Simulation summary

Q: What does DFT (LDA) give for AgI (Fm-3m, #225) (remark: doubtful: it includes the strain energy of another functional's geometry)?
A: The relative energy vs. the P4/nmm polymorph is 44.08 meV per atom.

Task: estimate the PET-MAD-S 1.6 (machine-learned potential) result for WS3 (Pm-3m, #221) (remark: doubtful: it includes the strain energy of another functional's geometry).
Answer: relative energy vs. the P4/nmm polymorph 50.59 meV per atom

Task: estimate the DFT (LDA) result for BiOF (R-3m, #166).
Answer: relative energy vs. the P4/nmm polymorph 11.80 meV per atom